DFT results

According to PBEsol, ZrZnPbAl in No. 47 has a formation energy of -0.15 eV per atom.
According to SevenNet-0 (machine-learned potential), ScPtAu2 in P4/mmm (on the lattice of ScPtPd2) has an elastic constant C44 of 46.58 GPa, a Poisson's ratio (Hill average) of 0.417, a longitudinal speed of sound in a polycrystal of 4.080 km/s, a transverse speed of sound in a polycrystal of 1.541 km/s and an elastic Debye temperature of 206.0 K.
At the r2SCAN+D3(BJ) level, SiF$_{4}$ in No. 15 (on the lattice of GeF4) shows a mean distance to the nearest neighbour of 1.561 Å and a mean distance from the Si site to its 4 nearest neighbours of 1.561 Å.
At the PBEsol level, Ga$_{2}$SeS in No. 10 (-1% uniaxial strain along [010]) (remark: doubtful) shows an electron effective mass of 0.36 electron masses.
According to HSE06, FeCoSi in Pnma (at 5 GPa) (remark: doubtful: the run may have ended in a false, metastable or unconverged electronic or spin state) has a magnetic moment of 1.19 μB per atom.
According to r²SCAN, Tl2SnF6 in Fm-3m has a formation energy of -2.43 eV per atom.
According to PBEsol, LaBi$_{3}$Mo$_{4}$N$_{12}$ in No. 5 has a volume of 16.1 Å³ per atom.
At the PBEsol level, Ba$_{2}$NiO$_{2}$F$_{2}$ in No. 139 shows a magnetic moment of 0.16 μB per atom.
At the PBEsol level, PdTaF$_{6}$ in No. 225 (at 6 GPa) shows a volume of 17.5 Å³ per atom.
According to PBEsol, CoNi$_{3}$Cu$_{2}$ in No. 156 (-1.2% uniaxial strain along [11-20]) has a lattice constant a of 2.468 Å, a lattice constant c of 12.17 Å, a density of 9.444 g/cm³, a mean distance to the nearest neighbour of 2.435 Å, a shortest distance from Co to its first shell of neighbours of 2.431 Å and a longest distance from Co to its first shell of neighbours of 2.468 Å.
At the r2SCAN+rVV10 level, MgAlInPbO6 in R3 (remark: doubtful) shows a hole mass (harmonic mean over directions) of 1.931 m_e.
At the HSE06 level, Rb$_{3}$AlF$_{6}$ in No. 139 shows an electron effective mass of 0.53 electron masses.